## PbSn4Se5 (C2/m), (100) surface, 18.3 Å film
DFT-LDA results
remark: doubtful: the cells may differ in a second way, such as a distortion that only some of them made, so their differences needn't come from the stated change
theoretical band gap: 0.00 eV

## yttrium hexaboride (YB₆) (Pm-3m, No. 221), (110) slab, 14.4 Å thick layer
DFT-LDA results
theoretical band gap: 0.00 eV

## Pd₂In (Pnma, No. 62)
MS-B86bl results
theoretical band gap: 0.00 eV

## AgZnAlTe₃ (P1, No. 1)
HSE06 hybrid DFT results
theoretical band gap: 1.49 eV